We ran r2SCAN on HSE06 geometries on the Va<sub>O</sub>–Ti<sub>Hf</sub> center in m-HfO<sub>2</sub> (charge -1, spin 1/2, on the O site with 3 Hf at a mean 2.08 Å, about C1 symmetry, nucleus: O with 3 Hf at 2.10 to 2.22 Å and 1 Ti at 2.19 Å, 2.19 Å from the atom with the most spin) and found that its ¹⁷O quadrupole coupling constant is 0.88 MHz and its integrated spin magnetization in the atom's Voronoi volume is 0.018 electrons.

We ran r2SCAN on HSE06 geometries on the N<sub>O</sub>–Ga<sub>Si</sub> center in alpha-quartz SiO<sub>2</sub> (space group P3<sub>2</sub>21) (charge -1, spin 1/2, about C1 symmetry, nucleus: O with 1 Si at 1.58 Å and 1 Ga at 1.81 Å, 2.98 Å from the atom with the most spin) and found that its ¹⁷O quadrupole coupling constant is -4.17 MHz and its integrated spin magnetization in the atom's Voronoi volume is 0.007 electrons.

When interstitial N in alpha-Al2O3 (space group R-3c) (charge 0, spin 1/2, about C1 symmetry, nucleus: O with 4 Al at 1.86 to 1.99 Å, 2.52 Å from the atom with the most spin) is calculated with r2SCAN on HSE06 geometries, the ¹⁷O quadrupole coupling constant is 2.07 MHz and the integrated spin magnetization in the atom's Voronoi volume is 0.011 electrons.